DFT-PBEsol run on ordered Sc0.75In0.25N in R-3m, -3% equibiaxial strain in (0001) finished: hole effective mass (harmonic mean over directions) = 0.387 m_e, average in-plane stress (tensile positive) = -15.71 GPa
EAM (force field) run on Cu4PtCo2 in R3m finished: c44 = 41.61 GPa
PBE+D3(BJ) run on MoTaS4 in P-6m2, -1.5% equibiaxial strain in (0001) finished: volume = 17.6 A^3/atom
GFN1-xTB (tight binding) run on TaW2MoS8 in P3m1, +3% uniaxial strain along [1-100] (remark: doubtful: it relaxed to a cell whose proportions differ from the given one's by over 8%) finished: volume = 17.4 A^3/atom